First-principles data

At the PBEsol+SOC level, Mg2SSe (Pmn21, no. 31) shows a theoretical band-gap energy of 2.48 eV.

At the DFT (r2SCAN) level, ZrW2TiSi4 (Pmm2) (-0.5% biaxial strain in the (100) plane) shows a density of states within about 0.2 eV of the Fermi energy of 0.392 states/eV per atom.

According to PET-MAD-S 1.6 (machine-learned potential), rock salt calcium telluride (+1% uniaxial deformation along [001]) has a total energy per atom referenced to zero strain of 0.841 meV atom⁻¹ and an axial stress under uniaxial loading (tensile positive) of 0.803 GPa.

At the DFT (PBE) level, Sr2HfTiO6 (Fm-3m) (+2.4% biaxial strain in the (001) plane, other dimensions held) (remark: doubtful) shows a reciprocal of the direction-averaged inverse hole effective mass of 1.310 m₀ and a total energy per atom referenced to zero strain of 17.30 meV atom⁻¹.